DFT results

Calculations on a H interstitial (H_i) in GaP (charge 0, spin 1/2, about C3v symmetry, nucleus: P with 4 Ga at 2.36 Å, 5.96 Å from the atom with the most spin, mean of 3 alike) with PBEsol on HSE06 geometries (remark: this charge is never the stable one; the isotropic part lacks core polarization; in a test radical the isotropic part was over 25% off the all-electron value) yield a ³¹P Fermi contact hyperfine constant of 32.3 MHz and a ³¹P anisotropic hyperfine coupling constant b (A∥ = a + 2b) of 4.04 MHz.

With PBEsol on HSE06 geometries, we obtain for an In vacancy (VIn) in InP (charge 0, spin 1/2, about Cs symmetry, nucleus: P with 4 In at 2.55 to 2.59 Å, 2.59 Å from the atom with the most spin) (remark: a lower, rearranged state exists; the state is in doubt; the isotropic part lacks core polarization; in a test radical the isotropic part was over 25% off the all-electron value) a ³¹P Fermi contact hyperfine constant of 146 MHz and a ³¹P anisotropic hyperfine coupling constant b (A∥ = a + 2b) of 15.4 MHz.